Simulation summary

NiPdPtCu (I$\bar{4}$m2)
functional: DFT-r2SCAN
magnetic polarization J: 0.34 T
degree of spin polarisation at the Fermi energy: -47 %

TiPt8Zn2 (C2/m)
functional: DFT-r2SCAN
ΔH$_f$: -0.54 eV atom⁻¹

Sr$_2$GaSbSe$_5$ (Cmc2$_1$)
functional: r2SCAN+rVV10
a-axis hole mass m$_h$,a: 0.39 m0
m*$_h$,∥c: 0.58 m0
effective mass of holes in the b direction: 0.96 m0

Ba$_2$RhCu (P6$_3$/mmc)
functional: r2SCAN+rVV10
ρλ figure of merit along the worst transport axis: 67.7 ×10⁻¹⁶ Ω m²